Calculated properties

GGA-PBEsol run on Sr2ZrHfO6 [P4mm] finished: energy relative to the Amm2 structure = -0.47 meV/atom
GGA-PBE run on BaSrZr2O6 [Cmmm] finished: energy relative to the Amm2 structure = -1.31 meV/atom
GGA-PBE run on rhombohedral BTO finished: energy relative to the Amm2 structure = -0.44 meV/atom